Computed values

Formula; System; Method; Remark; Result
an extra H atom in amorphous TaC; in one cell, at the most stable site, with nearby atoms Ta 1.93, Ta 2.00, Ta 2.05 Å away, without zero-point energy; PBEsol on rescaled r²SCAN geometries; "not checked against measurements; a learned potential made the glass"; energy change per atom on dissolving from H₂ gas into the most stable site -0.47 eV
an extra N atom in amorphous Ta75Si25; in one cell, at the most stable site, with nearby atoms Ta 2.12, Ta 2.13, Ta 2.16, Ta 2.17, Ta 2.25, Ta 2.38 Å away, without zero-point energy; RPBE on rescaled r²SCAN geometries; "not checked against measurements; the glass itself settled at a site, which makes this unsure; a most stable site has a host atom moved to another place, and a lower one may have been missed; a learned potential made the glass"; energy change per atom on dissolving from N₂ gas into the most stable site -2.51 eV
added nitrogen atom in amorphous Al₆₀Ti₄₀; in one cell, at the most stable site, with nearby atoms Ti 1.98, Ti 2.00, Al 2.10, Ti 2.10, Ti 2.15, Ti 2.18 Å away, without zero-point energy; PBEsol on rescaled r²SCAN geometries; "not checked against measurements; a learned potential made the glass"; energy change per atom on dissolving from N₂ gas into the most stable site -3.19 eV
added argon atom in amorphous TaN; averaged over supercells, no ZPE correction; r2SCAN; "not checked against measurements; a most stable site has a host atom moved to another place, and a lower one may have been missed; a learned potential made the glass"; dissolution energy at the most stable site per atom, from Ar gas 3.49 eV
an extra H atom in amorphous Ru37Ta37N26; in one cell, at the most stable site, with nearby atoms Ru 1.68, Ta 2.01, Ta 2.10 Å away, without zero-point energy; RPBE on rescaled r²SCAN geometries; "not checked against measurements; a learned potential made the glass"; energy change per atom on dissolving from H₂ gas into the most stable site -0.16 eV
added carbon atom in amorphous Ti₃₅Si₂₂N₄₃; single-cell value, strongest binding site, Si neighbor distances 1.85/1.85/1.86/1.88 Å, w/o ZPE; r2SCAN; "not checked against measurements; a most stable site has a host atom moved to another place, and a lower one may have been missed; a learned potential made the glass"; ΔE_sol per atom at the most stable site, referenced to diamond -0.15 eV
added argon atom in amorphous TiN; averaged over supercells, no ZPE correction; r2SCAN; "not checked against measurements; the glass itself settled at a site, which makes this unsure; a most stable site has a host atom moved to another place, and a lower one may have been missed; a site's energy may be too low, if the glass itself settled; a learned potential made the glass"; dissolution energy at the most stable site per atom, from Ar gas 2.44 eV
added bromine atom in amorphous Ta₂N; averaged over supercells, no ZPE correction; RPBE on rescaled r²SCAN geometries; "not checked against measurements; a cell of the glass isn't fully settled; a most stable site has a host atom moved to another place, and a lower one may have been missed; a site's energy may be too low, if the glass itself settled; a learned potential made the glass"; energy change per atom on dissolving from Br₂ gas into the most stable site 0.64 eV